Computed values

Formula	Space group	Case	Method	Surface energy γ [J/m²]
NaSrBO3 (sodium strontium orthoborate)	#14	(001) slab, Na-terminated, with O beneath	r2SCAN	0.67
shandite Sn2Rh3S2	#166	(0001) slab, terminated by half a layer of Sn, with S beneath	r2SCAN	0.53
Au2BaSb2	#11	(100) slab, Sb-terminated, with BaAuSb beneath	r2SCAN+rVV10	0.69
MoGdO4	#141	(110) slab, terminated by half a layer of O, with half a layer of GdMo, half a layer of O and 2 O beneath	r2SCAN+U	0.74
CoSc	#221	(100) slab, terminated by half a layer of Co, with Sc beneath	r2SCAN	2.23
ZnBi2F12	#2	(001) slab, F-terminated, with F and F beneath	r2SCAN+rVV10	0.17
RhScLa2O6	#14	(001) slab, terminated by half a layer of La2O2, with 2 O beneath	r2SCAN	2.11
La2O4	#12	(201) slab, O-terminated, with La beneath	r2SCAN	0.83
MgSr3Ge2	#72	(121) slab, Sr-terminated, with Sr beneath	r2SCAN	0.58
YGe2	#65	(110) slab, terminated by half a layer of Ge, with Ge and Ge beneath	r2SCAN	1.06
Ge3SeS2	P21/m	(100) surface, ending in Ge over Se and GeS	r2SCAN+rVV10	0.33
SnHgCu2Se4	#31	(010) slab, terminated by 2 Se, with 2 Cu beneath	r2SCAN+rVV10	0.32
Pt2BaS3	#92	(100) slab, Pt-terminated, with S beneath	r2SCAN	0.90
MnSrSb2	#129	(001) slab, terminated by half a layer of Sb, with Sr beneath	r2SCAN+rVV10	0.97
RbInP2O7 (rubidium indium pyrophosphate)	#14	(001) slab, terminated by half a layer of O, with O beneath	r2SCAN	0.54
SrCr2P4O14	#2	(-112) slab, O-terminated, with half a layer of O and O beneath	r2SCAN+U	1.08